At the DFT (r2SCAN) level, Ti4CuSnN2 [P-6m2] shows an electric field gradient V_zz at Cu of -6.24 ×10²¹ V/m², a η of the EFG at Cu of 0.00, an absolute value of the nuclear quadrupole coupling constant of copper of 33.2 MHz, a highest ν_NQR(Cu) of 16.6 MHz, an electric field gradient V_zz at Sn of -27.3 ×10²¹ V/m² and a η of the EFG at Sn of 0.00.

According to r2SCAN+rVV10, Ag2HgGeSe2S2 [Fmm2] has an atomic volume of 24 A^3/atom.

At the r2SCAN+U level, CrV2O4 [I41/a] shows a formation enthalpy of -2.3 eV atom⁻¹.

According to DFT (r2SCAN), VW2Ir9 [P4/mmm] has a Fermi-level density of states of 0.55 per eV per atom.

According to r2SCAN+rVV10, RaSrTe2 [R-3m] has a m_h (∥ ab) of 0.76 m_0 and a m_h* (∥ c) of 0.71 m_0.

At the DFT (r2SCAN) level, Ca2MgAg3 [P63/mmc] shows a closest Mg–Ag contact distance of 2.85 Å and a closest Ca–Ag contact distance of 3.26 Å.

According to r2SCAN+rVV10, LiPb2Br4Cl [C2/m] has an energy above hull (E_hull) of 24 meV per atom, a crystal binding energy relative to isolated atoms of 3.18 eV atom⁻¹, a calculated density of 6.06 g/cc and a spin-orbit-corrected formation energy per atom of -1.222 eV atom⁻¹.

At the DFT (r2SCAN) level, Sc5Ge2Se2 [Cmce] shows a N_3d(E_F) of Sc in states/(eV·Sc atom) of 0.92, a N_4s(E_F) of Ge in states/(eV·Ge atom) of 0.005, a N_4p(E_F) of Ge in states/(eV·Ge atom) of 0.075 and a N_4p(E_F) of Se in states/(eV·Se atom) of 0.034.